DFT results

compound; system; method; d_min(Ge–Te), q = -2 [angstrom]; magnitude of the Ge displacement from its lattice site for defect charge -2 [angstrom]
t-Te; Ge_Te defect; r²SCAN+rVV10; 2.76; 0.15